MgSiO3 (C2/m) by DFT-PBE -> electron effective mass 0.42 m_e
beta-tridymite SiO₂ (#194) by DFT-PBEsol (remark: doubtful) -> hole mass (harmonic mean over directions) 1.452 m_e
Cs2GeCl3I3 (R3m), -0.75% uniaxial strain along [0001] by DFT-PBEsol -> volume 36.4 Å³/atom
W (#139) by PET-OMat-S (machine-learned potential) -> highest zone-centre vibration of the computed cell 227.0 cm⁻¹
Ti₂NbWCo₈ (#25), (010) in-plane biaxial strain of +1% by SevenNet-l3i5 (machine-learned potential) -> volume 12.4 Å³/atom
CdP2 (I4122), +1.5% shear strain between [110] and [001] by GLLB-SC -> electron effective mass 0.31 m_e
tetragonal WSi₂, (001) in-plane biaxial strain of -2% by MACE-MPA-0 (machine-learned potential) -> energy relative to the unstrained cell 23.65 meV/atom, mean in-plane stress, positive in tension -14.46 GPa
RhCo2Ni (P4/mmm) by DFT-PBEsol -> formation energy 0.07 eV/atom
Sc2AlN3 (Immm), +1.5% biaxial strain in the (001) plane by DFT-r2SCAN -> hole mass (harmonic mean over directions) 0.414 m_e, energy relative to the unstrained cell 7.128 meV/atom, mean in-plane stress, positive in tension 7.433 GPa
InAl₂N₃ (#36), (001) in-plane biaxial strain of +2% by DFT-PBE -> electron effective mass 0.24 m_e
Sc₂O₃ (#167) by WC -> electron effective mass 1.68 m_e
GeSb₂Se₂Te₂, two-dimensional structure, ε_biax = +3.6% in plane by HSE06@PBE (remark: doubtful: the step to a band edge, which was taken from another method's bands, may not hold here) -> calculated band gap 0.58 eV